DFT results

When Co substituting for Ir at the Σ3 (112)[1-10] symmetric tilt grain boundary in IrAl with the CsCl structure (segregation site: most open Ir, boundary area per solute atom = 0.88 nm²) is calculated with r²SCAN (remark: not checked against measurements), the segregation energy from substitutional solution in the IrAl bulk (negative when the solute is bound) is 0.81 eV.